crystal, case, method, remark, C_Q(⁷¹Ga) [MHz], electric-field-gradient (EFG) asymmetry η
underdense amorphous InGaZnO4 of density 5.24 g/cm³, "Ga atom (neighbours O at 1.75, 1.80 and 1.80 Å; nearest metal Zn at 2.78 Å; 2.29 Å from the defect) at an O vacancy (charge +2; the missing O was bonded to 2 Ga and 1 Zn; nearest metals Ga at 2.3 Å, Ga at 2.8 Å, Zn at 3.4 Å and In at 4.0 Å)", r²SCAN, such values missed their lab check; a learned potential made the glass, 59.9, 0.19